Computed values

We ran DFT-PBE on Li2In3Sn2Pb (space group Pmmm) (+0.75% biaxial strain in the (001) plane) and found that its unit-cell parameter a is 4.567 Å, its unit-cell parameter b is 4.752 Å, its c-axis lattice parameter is 9.304 Å, its calculated density is 6.604 g/cm³, its nearest-neighbor distance averaged over all atoms is 3.235 Å and its shortest Pb–X distance (X in the first shell) is 3.295 Å.